First-principles data

## film of Fe(110) on wurtzite-structured BeO(10−10)
r2SCAN+rVV10 results
equilibrium interface separation deq: 2.16 angstrom